Simulation summary

| compound | space group | system | functional | remark | result |
|---|---|---|---|---|---|
| tantalum silicide Ta3Si2 | P4/mbm | point defect Ni_Si, on 1 of 12 sublattice sites | r2SCAN | - | density of electronic states g(E) within roughly 0.4 eV on either side of the Fermi level 0.404 states/eV per atom |
| γ-molybdenum monocarbide | P-6m2 | - | r²SCAN+rVV10 | - | density of electronic states g(E) within roughly 0.4 eV on either side of the Fermi level 0.207 states/eV per atom |
| calcium lanthanum selenide Ca3La5Se8 | R-3m | - | LDA | - | density of electronic states g(E) within roughly 0.4 eV on either side of the Fermi level 0.518 states/eV per atom |
| intermetallic HfTi5Ga6 | Immm | point defect Ti_Ga^0 (next to 4 Ga, 1 Hf and 7 Ti), 36-atom host supercell | PBEsol | - | density of electronic states g(E) within roughly 0.4 eV on either side of the Fermi level 0.794 states/eV per atom |
| La3Pt2In3 | P-62m | neutral La vacancy, 24-atom cell | r2SCAN | - | density of electronic states g(E) within roughly 0.4 eV on either side of the Fermi level 0.673 states/eV per atom |
| TaMn2Ga | P4/mmm | Sn substituting for Ga, 1 in 8 | PBEsol | - | density of electronic states g(E) within roughly 0.4 eV on either side of the Fermi level 0.730 states/eV per atom; spin polarisation near the Fermi level -60.64 %; total spin moment per cell 15.35 μ_B; highest spin moment of any atom 1.191 μ_B |
| AuAsTe4 | C2/m | - | HSE06 | - | density of electronic states g(E) within roughly 0.4 eV on either side of the Fermi level 0.465 states/eV per atom |
| intermetallic Ti2WAgAl8 | P4mm | - | LDA | - | density of electronic states g(E) within roughly 0.4 eV on either side of the Fermi level 0.573 states/eV per atom; highest spin moment of any atom 0.000 μ_B |
| intermetallic NbIr3 | Pm-3m | point defect Ag_Nb, doped with 12.5% silver | LDA | - | density of electronic states g(E) within roughly 0.4 eV on either side of the Fermi level 0.619 states/eV per atom |
| Mn5Si3-type pentaniobium trisilicide | - | point defect Na_Nb (8-fold site), on 1 of 20 sublattice sites | r²SCAN+rVV10 | - | density of electronic states g(E) within roughly 0.4 eV on either side of the Fermi level 0.641 states/eV per atom |
| intermetallic Pt2In3 | P-3m1 | point defect Ag_Pt, doped with 16.7% silver | AM05 | - | density of electronic states g(E) within roughly 0.4 eV on either side of the Fermi level 0.260 states/eV per atom |
| rock-salt titanium nitride | Fm-3m | - | r2SCAN | - | density of electronic states g(E) within roughly 0.4 eV on either side of the Fermi level 0.409 states/eV per atom |
| D022 tantalum trialuminide | I4/mmm | point defect Sb_Ta, on 1 of 9 sublattice sites | OFR2 | - | density of electronic states g(E) within roughly 0.4 eV on either side of the Fermi level 0.325 states/eV per atom |
| B6C | R-3m | point defect Ga_C, doped with 12.5% gallium | MS-B86bl | - | density of electronic states g(E) within roughly 0.4 eV on either side of the Fermi level 0.067 states/eV per atom |
| calcium magnesium palladium antimonide Ca2MgPd3Sb4 | P-4m2 | point defect Sc_Ca, on 1 of 8 sublattice sites | HSE06 | - | density of electronic states g(E) within roughly 0.4 eV on either side of the Fermi level 0.281 states/eV per atom |
| magnesiocoulsonite (MgV2O4) | - | point defect Ca_V, doped with 12.5% calcium | PBEsol | not the ground state | density of electronic states g(E) within roughly 0.4 eV on either side of the Fermi level 0.561 states/eV per atom; spin polarisation near the Fermi level 84.92 %; total spin moment per cell 12.95 μ_B; highest spin moment of any atom 1.573 μ_B |